Simulation summary

HSE06 run on ReMoAu₁₀ (Imm2) (remark: doubtful) finished: energy of mixing ΔE_mix (reference states: MoAu₅ and ReAu₅, both in space group P-62m) = 0.228 meV atom⁻¹